Simulation summary

Within DFT-r2SCAN, CaY2Ag3 (space group P-3m1) is found to have an intraband plasma frequency of 4.02 eV, a vF,rms of 4.86 ×10⁵ m/s, a ρλ of 15.7 ×10⁻¹⁶ Ω m², a ħω_p,min of 3.58 eV, a maximum Drude plasma frequency of 4.22 eV and a figure of merit ρλ along the optimal transport axis of 14.4 ×10⁻¹⁶ Ω m².
Within DFT-r2SCAN, ZrMoAl (space group Imma) is found to have an intraband plasma frequency of 4.23 eV, a vF,rms of 3.85 ×10⁵ m/s, a ρλ of 11.6 ×10⁻¹⁶ Ω m², a ħω_p,min of 4.02 eV, a maximum Drude plasma frequency of 4.38 eV and a figure of merit ρλ along the optimal transport axis of 11.4 ×10⁻¹⁶ Ω m².
the potassium cerium manganese sulfide K3Ce3MnS8 (space group R-3m) was studied in r²SCAN+rVV10, where its intraband plasma frequency equals 0.19 eV, its vF,rms equals 0.17 ×10⁵ m/s, its ρλ equals 310 ×10⁻¹⁶ Ω m², its ħω_p,min equals 0.06 eV, its maximum Drude plasma frequency equals 0.22 eV and its figure of merit ρλ along the optimal transport axis equals 211 ×10⁻¹⁶ Ω m².
intermetallic La2Cu3In5 (space group Ibam) was studied in DFT-r2SCAN, where its intraband plasma frequency equals 4.07 eV, its vF,rms equals 5.80 ×10⁵ m/s, its ρλ equals 18.5 ×10⁻¹⁶ Ω m², its ħω_p,min equals 4.00 eV, its maximum Drude plasma frequency equals 4.11 eV and its figure of merit ρλ along the optimal transport axis equals 17.8 ×10⁻¹⁶ Ω m².